First-principles data

[PET-OMAD-S (machine-learned potential)] ordered Cd0.25Hg0.75S (Pc): volume = 25.2 Å³ per atom